At the r2SCAN+rVV10 level, HBr adsorbed on GaN(0001) with 3/4 ML F (three F per four top Ga atoms) (coverage 0.95 per nm², reacted: split into Br (on Ga) and H (on F), 1 Br-H bond opened) (remark: not checked against measurements; the slab has an unscreened polarization field) shows an adsorption energy of the reacted state relative to the gas-phase molecule (negative if exothermic) of -1.88 eV. According to ωB97M-V//r2SCAN+rVV10, SiH2Cl2 adsorbed on bare Si(111), with adatoms and rest atoms (2×2) (coverage 0.65 per nm², reacted: split into SiH2Cl (on Si) and Cl (on Si), 1 Si-Cl bond opened) (remark: the same calculation in r2SCAN+rVV10 missed its lab check; other products may be lower) has an adsorption energy of the reacted state relative to the gas-phase molecule (negative if exothermic) of -2.32 eV.